{"compound": "ZrVSiN", "space_group": "R3m", "method": "MACE-MPA-0 (machine-learned potential)", "lowest ω_opt(Γ) (< 0 if imaginary) [1/cm]": 91.40}
{"compound": "Cs2AuF4", "space_group": "I4/mmm", "method": "PET-MAD-S 1.6 (machine-learned potential)", "lowest ω_opt(Γ) (< 0 if imaginary) [1/cm]": 51.02}
{"compound": "cubic strontium difluoride", "method": "LDA", "lowest ω_opt(Γ) (< 0 if imaginary) [1/cm]": 237.0, "mean electronic dielectric constant ε_∞": 2.328, "directionally averaged long-wavelength refractive index": 1.526, "signed birefringence (n_ε − n_ω)": 0.000, "expt.": "electronic permittivity = 2.07 (fluorite, 80 K), refractive index = 1.438 (single crystal, at 589 nm, undoped, refractometer)"}
{"compound": "CdZnSSe", "space_group": "P3m1", "system": "-1% biaxial strain in the (0001) plane", "method": "GGA-PBE", "lowest ω_opt(Γ) (< 0 if imaginary) [1/cm]": 45.89}
{"compound": "CsSnI2Br perovskite", "space_group": "P4/mmm", "system": "+0.75% uniaxial strain along [100]", "method": "GGA-PBEsol", "lowest ω_opt(Γ) (< 0 if imaginary) [1/cm]": -67.70}
{"compound": "BiSbSe3", "system": "sheet, +0.75% biaxial strain in its plane", "method": "PET-OMAD-S+D3(BJ) (machine-learned potential)", "lowest ω_opt(Γ) (< 0 if imaginary) [1/cm]": 46.17}
{"compound": "GaAlPSb", "space_group": "Pmm2", "method": "PET-MAD-S 1.6 (machine-learned potential)", "lowest ω_opt(Γ) (< 0 if imaginary) [1/cm]": 80.10}
{"compound": "Pt2Pd2SiGe3", "space_group": "Pm", "method": "MACE-MPA-0 (machine-learned potential)", "lowest ω_opt(Γ) (< 0 if imaginary) [1/cm]": 53.13}
{"compound": "SbAlAs2", "space_group": "P3m1", "method": "GGA-PBEsol", "lowest ω_opt(Γ) (< 0 if imaginary) [1/cm]": 81.96}
{"compound": "InGa2ScN4", "space_group": "P3m1", "method": "GGA-PBEsol", "lowest ω_opt(Γ) (< 0 if imaginary) [1/cm]": 76.20}
{"compound": "Co3Pt3Ni2", "space_group": "Pmm2", "method": "PET-OMat-S (machine-learned potential)", "lowest ω_opt(Γ) (< 0 if imaginary) [1/cm]": 52.84}
{"compound": "FeZnB8", "space_group": "C2/m", "method": "PET-OMat-S (machine-learned potential)", "lowest ω_opt(Γ) (< 0 if imaginary) [1/cm]": 65.78}
{"compound": "CrBO3", "space_group": "R-3c", "method": "PET-OMat-S (machine-learned potential)", "lowest ω_opt(Γ) (< 0 if imaginary) [1/cm]": 229.6}
{"compound": "A15 Ti3Au", "method": "EAM (force field)", "lowest ω_opt(Γ) (< 0 if imaginary) [1/cm]": 55.65}
{"compound": "NbW6", "space_group": "C2/m", "method": "PET-OMAD-S (machine-learned potential)", "lowest ω_opt(Γ) (< 0 if imaginary) [1/cm]": 90.57}
{"compound": "bismuth tellurium bromide", "space_group": "P63mc", "system": "at the lattice parameters of BiTeCl", "method": "r2SCAN+D3(BJ)", "lowest ω_opt(Γ) (< 0 if imaginary) [1/cm]": 24.81}
{"compound": "B2 PdAl", "space_group": "Pm-3m", "system": "(110)-plane biaxial strain: -1%", "method": "GGA-PBE", "lowest ω_opt(Γ) (< 0 if imaginary) [1/cm]": 218.0}
{"compound": "ScPb2TaO6", "space_group": "Amm2", "system": "uniaxial strain ∥ [001]: -0.5%", "method": "MACE-MPA-0 (machine-learned potential)", "lowest ω_opt(Γ) (< 0 if imaginary) [1/cm]": 37.81}
{"compound": "Sc2GeSiO7", "space_group": "Cm", "method": "SevenNet-l3i5 (machine-learned potential)", "lowest ω_opt(Γ) (< 0 if imaginary) [1/cm]": 89.38}
{"compound": "indium(II) telluride", "space_group": "P63/mmc", "system": "uniaxial strain ∥ [11-20]: +0.8%", "method": "PBE+D3(BJ)", "lowest ω_opt(Γ) (< 0 if imaginary) [1/cm]": 16.79}
{"compound": "3R-MoSSe", "space_group": "R3m", "system": "(0001) in-plane biaxial strain of +2%, no out-of-plane cell relaxation", "method": "PBE+D3(BJ)", "lowest ω_opt(Γ) (< 0 if imaginary) [1/cm]": 202.5, "mean electronic dielectric constant ε_∞": 14.16, "directionally averaged long-wavelength refractive index": 3.763}
{"compound": "hcp Li", "space_group": "P63/mmc", "system": "+3.6% shear strain between [11-20] and [1-100]", "method": "GGA-PBE", "lowest ω_opt(Γ) (< 0 if imaginary) [1/cm]": 117.2}
{"compound": "ZnHgSSe", "space_group": "R3m", "system": "on the lattice of CdHgSSe", "method": "MACE-MPA-0 (machine-learned potential)", "lowest ω_opt(Γ) (< 0 if imaginary) [1/cm]": 37.14}
{"compound": "InB2N3", "space_group": "Cmc21", "system": "(100) in-plane biaxial strain of +1.5%, no out-of-plane cell relaxation", "method": "PET-OMAD-S (machine-learned potential)", "lowest ω_opt(Γ) (< 0 if imaginary) [1/cm]": -76.47}